First-principles data

| formula | symmetry | system | method | remark | formation energy from the elements [eV/atom] |
|---|---|---|---|---|---|
| cubic Mn2Co21B6 | Fm-3m | - | DFT-PBEsol | - | -0.20 |
| monoclinic TaTiS2Se2 | C2/m | - | PBE+D3(BJ) | - | -1.14 |
| orthorhombic NiGe | Pnma | - | DFT-PBE | - | -0.31 |
| orthorhombic Ba2SrHf3O9 | Cmmm | - | MACE-MPA-0 (machine-learned potential) | - | -3.52 |
| cubic MgCd2Pr | Fm-3m | - | MACE-MPA-0 (machine-learned potential) | - | -0.34 |
| tetragonal NiCuAl | I4mm | - | PET-OMat-S (machine-learned potential) | - | -0.35 |
| rhombohedral ScInO3 | R-3 | - | DFT (LDA) | - | -2.86 |
| tetragonal AgCdSb3 | I4mm | sheet, number of layers: 1 | DFT (LDA) | - | 0.24 |
| monoclinic GaAl5As6 | Pm | - | DFT-PBE | doubtful: it includes the strain energy of another functional's geometry | -0.48 |
| Cs2AgBiBr6 double perovskite | - | - | DFT-PBE | doubtful: it includes the strain energy of another functional's geometry | -1.22 |
| rhombohedral La3ScO6 | R3 | - | SevenNet-l3i5+D3(BJ) (machine-learned potential) | - | -3.49 |
| orthorhombic ordered Sn0.5Ge0.5O2 | Cmmm | - | DFT (LDA) | doubtful: it includes the strain energy of another functional's geometry | -2.04 |
| RhPb2 | I4/mcm | - | PET-OMAD-S (machine-learned potential) | - | -0.08 |
| Ni2MgSn | Fm-3m | - | DFT-r2SCAN | - | -0.23 |
| monoclinic ordered NbBr2.5Cl1.5 | Cm | - | PBE+D3(BJ) | - | -1.22 |
| monoclinic Sc4In3AlN8 | Cm | - | DFT-PBEsol | - | -1.10 |
| rhombohedral Ta2W2O11 | R-3m | - | DFT-r2SCAN | doubtful: it includes the strain energy of another functional's geometry | -2.65 |
| rhombohedral ordered Ga0.5Al0.5N | R3m | - | PET-OMat-S (machine-learned potential) | - | -0.97 |
| rhombohedral In2CS | R3m | - | DFT (LDA) | doubtful: it includes the strain energy of another functional's geometry | 0.24 |
| rhombohedral Y2Al3In3N8 | R-3m | - | PW91 | - | -0.80 |
| rhombohedral ScSbSe2Te | R3m | - | SevenNet-l3i5+D3(BJ) (machine-learned potential) | - | -0.82 |
| orthorhombic ordered Ta0.5Nb0.5O2 | Pmmm | - | rSCAN | doubtful: it includes the strain energy of another functional's geometry | -2.77 |
| EuLu3Hg2Cd2 | P-4m2 | - | MACE-MPA-0 (machine-learned potential) | - | -0.38 |
| trigonal KTlTiF6 | P3m1 | - | DFT-PBEsol | - | -3.00 |